crystal; case; theory; remark; result
SnF₃(OH₂) + F⁻ channel of DEA to gaseous SnF₄(OH₂); -; r2SCAN-D4//ωB97X-D3(BJ); not checked against measurements; thermochemical threshold energy at 0 K 1.37 eV
Pca21 Sr:ZrO₂ (6.25% Sr on the cation sublattice, 3.12% compensating V_O on the O sublattice, dopants filling adjacent (001) cation planes in sequence); fully relaxed (zero stress), Zr₃₀Sr₂O₆₂ supercell, single ferroelectric domain, Voigt axes 1 ∥ long lattice vector and 3 ∥ P counted from fluorite; GGA-PBEsol; not checked against measurements; "elastic constant C44 69 GPa; elastic constant C55 63 GPa; elastic constant C66 92 GPa"
α-AlF₃, (11-20) surface; reaction Al* + 3 F* + 2 H(Me2amd)(g) → Al vacancy + AlF(Me2amd)2(g) + 2 HF(g) (Me2amd = N,N'-dimethylacetamidinate) at a top Al atom (originally bonded to 5 F), 1.39 nm^2 surface supercell; r2SCAN+rVV10; this method missed its lab check on which materials etch; overall reaction energy per atom removed 4.48 eV
InGaZnO₄ in the amorphous state; "O atom (bonded to 2 In and 1 Ga; to 3 In and 1 Ga without the defect; 2.24 Å from the defect) at an O vacancy (charge +2; the missing O was bonded to 3 In and 1 Ga; nearest metals In at 2.1 Å, Ga at 2.3 Å, In at 2.5 Å, In at 3.0 Å and Ga at 3.3 Å)"; r2SCAN meta-GGA; "not checked against measurements; a learned potential made the glass; includes a lasting rearrangement of the glass; without the cell's charged background, about 0.2 eV higher per unit of positive charge; with the core hole its sign may differ"; "initial-state O 1s binding-energy shift (relative to its element's mean in the defect-free film) -0.04 eV; initial-state O 1s binding-energy shift (relative to the same atom without the defect) 0.52 eV"